Computed values

Compound; Space group; System; Functional; Difference in total cell magnetic moment (with minus without one interstitial P atom) [μ_B]
trigonal GdCa2O3; P-3m1; P interstitial; DFT (r2SCAN); 0.04
tetragonal V3B2; P4/mbm; P interstitial; DFT (r2SCAN); 0.00